Computed values

We ran r2SCAN+rVV10 on Co substituting for Ti (site 2 of 2) in ZnPbTi4N2 [P-6m2] (1 in 16) and found that its substitution energy is 2.76 eV. We ran HSE06+D3 on monoclinic ordered Si0.25Ge0.75S [C2] and found that its mean distance from Si to its 4 nearest neighbours is 2.277 Å and its mean distance from Ge to its 4 nearest neighbours is 2.345 Å. When a neutral F vacancy (next to 2 Bi, 8 F, 1 Hg and 1 Na) in NaHgBiF6 [P3] (27-atom cell, from the pure elements) is calculated with hybrid DFT (HSE06) (remark: doubtful: it includes the strain energy of another functional's geometry), the formation energy is 4.05 eV. When F_O (4-fold site) in tetragonal TaGdNaKO5 [P4/nmm] (1 out of 20) is calculated with DFT (PBEsol), the theoretical widest gap near the Fermi level is 3.193 eV and the theoretical gap between filled and empty levels is 0.000 eV. When tetragonal In4AgZr5 [P4/mmm] is calculated with hybrid DFT (HSE06) (remark: doubtful: it includes the strain energy of another functional's geometry), the formation energy is -0.33 eV per atom. When Rb2CaBr4 [C2/m] is calculated with DFT (PBEsol) (remark: without LO-TO splitting), the highest zone-center phonon is 203 cm⁻¹. When the (110) face of tetragonal ZnCuTi4 [P4/mmm] (thickness t = 6.2 Å) is calculated with MACE-MPA-0 (machine-learned potential), the surface energy is 1.66 J/m². We ran hybrid DFT (HSE06) on the (001) face of orthorhombic hafnia (HfO2) [Pbcn] (thickness t = 10.4 Å) and found that its ionization energy is 7.57 eV. When orthorhombic InZn4Pt3Sr2 [C222] is calculated with BEEF-vdW, the density of states within about 0.4 eV of the Fermi level is 0.400 states/eV per atom. When the (10-10) surface of Ca3MnGa3Ge2 [P-62m] (18.1 Å film) is calculated with hybrid DFT (HSE06), the theoretical band gap is 0.00 eV. When orthorhombic PtIrZr2Si2 [Pmn21] is calculated with HSEsol, the theoretical band gap is 0.00 eV. We ran RS-DDH on a neutral vanadium-on-P antisite defect in triclinic VP2O7 [P1] (40-atom supercell) and found that its theoretical widest gap near the Fermi level is 4.775 eV, its theoretical gap between filled and empty levels is 4.775 eV, its net spin moment of the cell is 4 μB and its largest spin moment on one atom is 0.786 μB. When neutral Se_Te (site 1 of 4) in a sheet of BiSbTe2Se (20-atom supercell) is calculated with PBE0@PBE (remark: doubtful), the electron affinity is 4.33 eV. We ran TM on Cu_Ru in cubic RuCrTa2 [Fm-3m] (1 out of 8) (remark: doubtful: it includes the strain energy of another functional's geometry) and found that its substitution energy is 1.51 eV. When the (010) face of orthorhombic Fe2LaC2 [Fddd] (thickness t = 6.4 Å) is calculated with DFT (PBEsol), the surface energy is 1.75 J/m². When Bi_Sn in cubic SnZr3O8 [P-43m] (1 out of 4) is calculated with DFT (PBEsol) (remark: doubtful: the cell isn't fully relaxed), the net spin moment of the cell is 1 μB and the largest spin moment on one atom is 0.145 μB. We ran r2SCAN+SOC on orthorhombic Zn4Ag2Cu2Li [Immm] and found that its density of states within about 0.4 eV of the Fermi level is 0.252 states/eV per atom and its energy of mixing from LiAg4Zn4 and LiCu4Zn4 in the I4/mmm structure is 28.59 meV/atom. We ran PET-OMat-S (machine-learned potential) on orthorhombic ordered In0.75Ga0.25P0.75Sb0.25 [Amm2] and found that its elastic Debye temperature is 276.0 K. When tetragonal Sn2Rh [I4/mcm] is calculated with DFT-LDA, the density of states within about 0.4 eV of the Fermi level is 0.394 states/eV per atom. When neutral v_Sr (next to 4 Br and 2 Sb) in monoclinic Sr4SbBr5 [C2/m] (30 atoms per supercell, pure elements as reference) is calculated with hybrid DFT (HSE06), the formation energy is 3.92 eV. When Fe8Ni2In3Ga [Pm] is calculated with PET-OMat-S (machine-learned potential), the bulk modulus is 123 GPa. When the (001) face of orthorhombic RuMn5Nb6 [Immm] (thickness t = 6.5 Å) is calculated with HISS (remark: doubtful), the work function is 4.25 eV. We ran revTPSS on neutral v_Al (site 4 of 5) in monoclinic Al5InAs5Sb [Cm] (36 atoms per supercell, pure elements as reference) (remark: doubtful: it includes the strain energy of another functional's geometry) and found that its formation energy is 2.85 eV. We ran hybrid DFT (HSE06) on the (10-11) face of rhombohedral Cu3Si2 [R-3m] (thickness t = 6.9 Å) and found that its density of states within about 0.2 eV of the Fermi level is 0.302 states/eV per atom. When a neutral Ca vacancy (8-fold site) in Ca4Ag3Ge [R-3m] (32-atom cell, from the pure elements) is calculated with DFT (r2SCAN), the formation energy is 1.52 eV. We ran r2SCAN+D3(BJ) on grossite CA2 and found that its theoretical widest gap near the Fermi level is 4.828 eV and its theoretical gap between filled and empty levels is 4.828 eV. We ran hybrid DFT (HSE06) on a neutral Se-on-Sc antisite (site 1 of 2) in Sc6Sb3AsSe2 [C2/m] (36-atom cell, from the pure elements) (remark: doubtful: it includes the strain energy of another functional's geometry) and found that its formation energy is 3.53 eV. We ran MACE-MPA-0 (machine-learned potential) on trigonal ordered Sn0.5Si0.125Ge0.375 [P3m1] and found that its volume is 28.4 Å³ per atom. When a neutral Mg-on-Y antisite (site 1 of 2) in MgY8S4 [C2/m] (26-atom cell, from the pure elements) is calculated with PET-MAD-S 1.6 (machine-learned potential), the formation energy is 1.24 eV. When the (11-20) face of hexagonal AuLaSi [P-6m2] (thickness t = 10.8 Å) is calculated with MS1, the work function is 3.62 eV. We ran DFT (PBEsol) on Ru_In (next to 4 P) in monoclinic Al3In3P5Sb [Pm] (1 out of 6) (remark: doubtful) and found that its net spin moment of the cell is 0.335 μB and its largest spin moment on one atom is 0.151 μB. When the (100) face of tetragonal ordered Mg0.5Hg0.25Zn0.25S [I-42m] (thickness t = 11.3 Å) is calculated with DFT (r2SCAN), the theoretical band gap is 2.26 eV.